DFT results

When Pd8Ga2Al (space group C2/m) is calculated with r²SCAN, the ratio of absorption cross-section to particle volume for a small sphere suspended in water at wavelengths of 400 to 700 nm is 20 μm²/μm³ and the ratio of absorption cross-section to particle volume for a small sphere suspended in water at wavelengths of 700 to 1350 nm is 5.3 μm²/μm³. When YScNiRu (space group F-43m) is calculated with r²SCAN, the site-resolved magnetic moment (Y) is -0.05 μ_B, the site-resolved magnetic moment (Sc) is -0.05 μ_B, the site-resolved magnetic moment (Ni) is 0.44 μ_B and the site-resolved magnetic moment (Ru) is 0.16 μ_B. We ran r²SCAN on Zr2IrSi (space group P2_1/m) and found that its ratio of absorption cross-section to particle volume for a small sphere suspended in water at wavelengths of 400 to 700 nm is 16 μm²/μm³ and its ratio of absorption cross-section to particle volume for a small sphere suspended in water at wavelengths of 700 to 1350 nm is 5.4 μm²/μm³. When Ba2IrPtZn6 (space group Fm-3m) is calculated with r²SCAN, the V/N is 23 Å³/atom. We ran r²SCAN on TiFeCo2Ir2Ga2 (space group P-4m2) and found that its theoretical energy gap including spin-orbit interaction is 0.00 eV. When Cs2RbTl2Br7 (space group I4/mmm) is calculated with r2SCAN+rVV10, the Tl 6s projected DOS at the Fermi level (states/eV per Tl atom) is 0.42, the Tl 6p projected DOS at the Fermi level (states/eV per Tl atom) is 0.055 and the Br 4p projected DOS at the Fermi level (states/eV per Br atom) is 0.17. We ran r²SCAN on YRhAgIn (space group F-43m) and found that its absorptive part of the interband relative permittivity at 0.5 eV is 90, its absorptive part of the interband relative permittivity at 0.75 eV is 31, its absorptive part of the interband relative permittivity at 1 eV is 27, its absorptive part of the interband relative permittivity at 1.25 eV is 20, its absorptive part of the interband relative permittivity at 1.5 eV is 11 and its absorptive part of the interband relative permittivity at 2 eV is 11. When Ta3InC2 (space group P6_3/mmc) is calculated with r²SCAN, the unscreened plasma energy of the conduction electrons is 1.89 eV, the minimum unscreened ħω_p over polarizations is 1.56 eV, the lowest plasmon energy is 18.89 eV, the solar absorptance of an opaque sample is 43 %, the luminous transmittance of a 10 nm thick film is 12 % and the width of the hyperbolic region is 0.00 eV. We ran r2SCAN+rVV10 on Cs2TlGaCl6 (space group Fm-3m) and found that its effective mass of electrons is 0.39 m_0. When C40H24CuN6O6 (space group P-1) is calculated with r2SCAN+rVV10, the VBM offset between the two spin channels is 0.08 eV and the opposite-spin CBM relative to the overall CBM is 0.69 eV. We ran r2SCAN+rVV10 on SrAg2Sb2 (space group P4/nmm) and found that its ⟨V_Bader⟩(Sr) is 20.9 Å^3, its ⟨V_Bader⟩(Ag) is 22.8 Å^3 and its ⟨V_Bader⟩(Sb) is 31.0 Å^3. When Pa3As4 (space group I-43d) is calculated with r²SCAN, the minimum Pa–As interatomic distance is 2.93 Å.